According to GGA-PBEsol, the (11-20) surface plane of Mo3MnGa2C2 (P3m1, no. 156) (6.0 Å slab) has a magnetic moment per atom of 0.3 μB per atom. According to GGA-PBEsol, SmSF (P4/nmm, no. 129) has a magnetic moment per atom of 1.7 μB per atom. At the GGA-PBEsol level, a slab model of the (110) surface of Co2PtAl3 (film thickness ~8 Å, plane indexed on the ordered lattice, Si replacing the outermost Al atoms) shows a magnetic moment per atom of 0.1 μB per atom. At the GGA-PBEsol level, Sc2MnFeCGe2 (Cm, no. 8) shows a magnetic moment per atom of 0.2 μB per atom.